Computed values

Crystal, Symmetry, Case, Theory, Calculated E_gap [eV]
Rh2CoCu2Al5, Amm2, "(010) surface, 8.3 Å film", HSE06, 0.00